Calculated properties

| formula | symmetry | method | G-modulus [GPa] | Young's modulus [GPa] | Poisson coefficient | calculated density [g/cm³] | bulk modulus [GPa] | A^U |
|---|---|---|---|---|---|---|---|---|
| Sc3CSe | Cmcm | r2SCAN | 66.6 | 163 | 0.22 | 4.35 | 94.3 | 0.79 |